First-principles data

Al₅PtCo (Cm, no. 8), at the lattice parameters of CoNiAl₅
functional: r²SCAN
density of states within about 0.2 eV of the Fermi level: 0.323 states/eV per atom

VMgGe (P4/nmm, no. 129), at p = 6 GPa
functional: DFT-LDA
density of states within about 0.2 eV of the Fermi level: 0.477 states/eV per atom

ordered Ga₀.₆In₀.₄Bi (I4̄m2, no. 119), (100) plane strained biaxially by +2.4%
functional: r²SCAN
density of states within about 0.2 eV of the Fermi level: 0.096 states/eV per atom
energy relative to the unstrained cell: 8.654 meV/atom
mean in-plane stress, positive in tension: 1.643 GPa

A15 IrMo₃, +1% [111] uniaxial strain
functional: r²SCAN
density of states within about 0.2 eV of the Fermi level: 1.043 states/eV per atom
energy relative to the unstrained cell: 1.265 meV/atom
uniaxial stress, positive in tension: 2.582 GPa

Al₃Nb₂ (P4/m, no. 83)
functional: DFT-LDA
density of states within about 0.2 eV of the Fermi level: 0.513 states/eV per atom

AgRuHfY (P4mm, no. 99)
functional: r2SCAN+SOC
density of states within about 0.2 eV of the Fermi level: 0.637 states/eV per atom
mean Fermi velocity: 4.188 10⁵ m/s

IrSrO₃ (Imma, no. 74)
functional: DFT-LDA
density of states within about 0.2 eV of the Fermi level: 0.730 states/eV per atom

MnP-type palladium monosilicide, biaxially strained by -3.6% in the (100) plane, cell otherwise fixed
functional: LAK
density of states within about 0.2 eV of the Fermi level: 0.256 states/eV per atom

Zr3FeRh2 (P4/mmm)
functional: r²SCAN
density of states within about 0.2 eV of the Fermi level: 0.737 states/eV per atom
spin polarisation near the Fermi level: 18.61 %
largest spin moment on one atom: 1.898 μB

GaHf₂Sb₃ (P4̄m2, no. 115), at p = 3 GPa
functional: vdW-DF3-opt1
density of states within about 0.2 eV of the Fermi level: 0.363 states/eV per atom

MoNiSi2 (P4/nmm)
functional: DFT-LDA
density of states within about 0.2 eV of the Fermi level: 0.233 states/eV per atom

Mo₂CSi (P6₃/mmc, no. 194)
functional: HSE12
density of states within about 0.2 eV of the Fermi level: 0.410 states/eV per atom

ordered ScTe₀.₅Se₀.₅ (P6₃/mmc, no. 194)
functional: rev-vdW-DF2
density of states within about 0.2 eV of the Fermi level: 0.424 states/eV per atom

Zn3Al (I4/mmm)
functional: DFT-LDA
density of states within about 0.2 eV of the Fermi level: 0.285 states/eV per atom
mean Fermi velocity: 14.18 10⁵ m/s
Drude plasma energy (mean over directions): 11.61 eV
Drude plasma energy (in the basal plane): 11.66 eV
Drude plasma energy (along c): 11.51 eV
resistivity times mean free path, ρλ (mean over directions): 5.905 10⁻¹⁶ Ω m²

Mo₄RuNb (Cmmm, no. 65)
functional: optB88-vdW
density of states within about 0.2 eV of the Fermi level: 0.910 states/eV per atom

GeSbTe₃ (R3m, no. 160)
functional: r2SCAN+rVV10
density of states within about 0.2 eV of the Fermi level: 0.463 states/eV per atom